First-principles data

- Mg at the Σ5 (210)[001] symmetric tilt grain boundary in fcc Cu, substituting for Cu, 7.0 solute atoms per nm²: LAK + Landauer transport (remark: the same calculation in r2SCAN missed its lab check on pure metals' clean boundaries; may not be converged) additional specific resistance due to the solute 0.083 fΩ m², specific resistance 0.228 fΩ m², mean electron reflection probability 20.8 %, ballistic Landauer conductance per unit area 0.9149 ×10¹⁵ S/m²
- C at the asymmetric 61.9° grain boundary (1 -5 5)/(-7 -1 1) (Σ17) in bcc Mo, lowest-energy configuration from the search, coverage 2.82 nm⁻²: r2SCAN + Landauer transport (remark: this method missed its lab check on pure metals' clean boundaries) additional specific resistance due to the solute 0.157 fΩ m², specific resistance 1.11 fΩ m², mean probability of electron backscattering into the (1 5̄ 5) grain for incidence from that grain 55.9 %, mean probability of electron backscattering into the (7̄ 1̄ 1) grain for incidence from that grain 58.3 %, ballistic Landauer conductance per unit area 0.5153 ×10¹⁵ S/m²
- P-substituted Σ5 (310)[001] STGB (Ru site) of CsCl-type RuAl, 1.18 solute atoms/nm²: PBEsol + Landauer transport (remark: the same calculation in r2SCAN missed its lab check on pure metals' clean boundaries; may not be converged) additional specific resistance due to the solute -0.040 fΩ m², specific resistance 2.21 fΩ m², mean electron reflection probability 74.3 %, ballistic Landauer conductance per unit area 0.3367 ×10¹⁵ S/m²
- O in fcc Rh (at the Σ7 (321)[1̄11] STGB), interstitial solute, N/A = 1.23 nm⁻²: PBEsol + Landauer transport (remark: the same calculation in r2SCAN missed its lab check on pure metals' clean boundaries; may not be converged) additional specific resistance due to the solute -0.030 fΩ m², specific resistance 0.476 fΩ m², mean electron reflection probability 52.2 %, ballistic Landauer conductance per unit area 1.096 ×10¹⁵ S/m²
- B-doped Σ3 (112)[11̄0] symmetric tilt grain boundary of fcc Ir, interstitial solute, N/A = 2.76 nm⁻²: PBEsol + spin-orbit coupling + Landauer transport (remark: the same calculation in r2SCAN missed its lab check on pure metals' clean boundaries; may not be converged) additional specific resistance due to the solute -0.047 fΩ m², specific resistance 0.555 fΩ m², mean electron reflection probability 51.3 %, ballistic Landauer conductance per unit area 0.9249 ×10¹⁵ S/m²
- Mn at the Σ7 [0001] symmetric tilt grain boundary with (213̄0) boundary plane in hcp Ru, on Ru sites, solute coverage 1.64 atoms/nm²: r2SCAN + Landauer transport (remark: this method missed its lab check on pure metals' clean boundaries; what a magnetic solute adds depends strongly on the functional; may not be converged) additional specific resistance due to the solute 0.12 fΩ m², specific resistance 0.696 fΩ m², mean electron reflection probability 50.5 %, ballistic Landauer conductance per unit area 0.7258 ×10¹⁵ S/m²
- NiAl (CsCl structure) Σ3 (111)[11̄0] STGB containing Si substituted for Ni, 7.04 solute atoms/nm²: PBEsol + Landauer transport (remark: the same calculation in r2SCAN missed its lab check on pure metals' clean boundaries; may not be converged) additional specific resistance due to the solute 0.912 fΩ m², specific resistance 1.59 fΩ m², mean electron reflection probability 63.3 %, ballistic Landauer conductance per unit area 0.3978 ×10¹⁵ S/m²
- interstitial-O-containing asymmetric Σ27 GB in bcc W, planes (1 4̄ 1)/(1̄1 4̄ 5), misorientation angle 35.4°, MLIP stability rank 46/88 (rank 1 most stable), solute coverage 0.78 atoms/nm²: r2SCAN + Landauer transport (remark: this method missed its lab check on pure metals' clean boundaries; it moved off that site as it relaxed) additional specific resistance due to the solute 0.078 fΩ m², specific resistance 1.53 fΩ m², mean probability of electron backscattering into the (1 4̄ 1) grain for incidence from that grain 57.2 %, mean probability of electron backscattering into the (1̄1 4̄ 5) grain for incidence from that grain 56.2 %, ballistic Landauer conductance per unit area 0.3706 ×10¹⁵ S/m²